bare NiSi(010), in the setting Pnma, whose b is the shortest axis, HfCl4 adsorbed on a full inhibitor layer of aniline (bound by aniline → C6H6N* + H*; 2.7 per nm²), 1.13 nm² cell by r2SCAN+rVV10 (remark: the slab has a lower form) -> shortest distance from the molecule's Cl to the surface's Ni 2.42 Å, shortest distance from the molecule's Hf to an inhibitor's H 2.09 Å, shortest distance from the molecule's Hf to the surface's Si 2.83 Å, height of the precursor's Hf above the undisturbed layer's top heavy atom -1.9 Å, net Bader charge of the adsorbed molecule -0.33 e